MgNi₂Al (P4/mmm) by r2SCAN+rVV10 -> average DOS within approximately ±0.2 eV of the Fermi level 0.497 states/eV per atom, Fermi-surface average of vF 4.834 10⁵ m/s, ħω_p (directional average) 6.236 eV, ωp (basal plane) 5.979 eV, Drude plasma frequency for light polarized along c 6.722 eV, mean ρ0 × λ over crystal directions 8.105 10⁻¹⁶ Ω m²